Simulation summary

AuNiY [P2₁/c], indium dopant on a gold site (In_{Au}), 1-in-8 replacement; r2SCAN+SOC (remark: doubtful: it includes the strain energy of another functional's geometry); substitutional energy: 0.44 eV
Cr₃V [P4/mmm], molybdenum dopant on a vanadium site (Mo_{V}), 1-in-8 replacement; DFT-r2SCAN; substitutional energy: 0.46 eV
In₆PAs₂Sb₃ [P1], tin dopant on an indium site (Sn_{In}) (site 5 of 6), 1-in-12 replacement; rVV10 (remark: doubtful: it includes the strain energy of another functional's geometry); substitutional energy: 0.28 eV
FeLa₂LiO₆ [R3̄], calcium dopant on a lanthanum site (Ca_{La}), 1-in-8 replacement; r2SCAN+rVV10 (remark: not the ground state); substitutional energy: 4.09 eV